Calculated properties

1. Si(111):Cl with one Cl on every top-layer Si atom, plus 1.7 adsorbed Cl per nm², removal of one surface atom as SiCl2(g), cell area 1.15 nm²: HSE06//r²SCAN+rVV10 (remark: not checked against measurements; a rebuilt layer, which a real surface needn't reach; an upper bound) energy of removal at the most favourable site found, using surface ligands where any are needed 1.33 eV
2. O-decorated MoS2 single layer, 2.9 O adatoms per nm², removal of one surface atom as SO2(g), cell area 1.40 nm²: HSE06//r²SCAN+rVV10 (remark: not checked against measurements; an upper bound; this coverage is unstable against its neighbours, or a lower structure was missed) energy of removal at the most favourable site found, using surface ligands where any are needed 0.80 eV
3. initially bare amorphous Al2O3 surface at an adsorbed HF coverage of 2.7 nm⁻², removal of one surface atom as H2O(g), cell area 1.11 nm²: RPBE//r²SCAN+rVV10 (remark: not checked against measurements; a rebuilt layer, which a real surface needn't reach; an upper bound; one patch of a glass that a learned potential made) energy of removal at the most favourable site found, using surface ligands where any are needed 2.45 eV
4. surface obtained from bare a-InGaZnO4 by exchanging 1.7 O per nm² for 2 F apiece, removal of one surface atom as ZnF2(g), cell area 1.16 nm²: r²SCAN+rVV10 (remark: not checked against measurements; an upper bound; one patch of a glass that a learned potential made) energy of removal at the most favourable site found, using surface ligands where any are needed 4.23 eV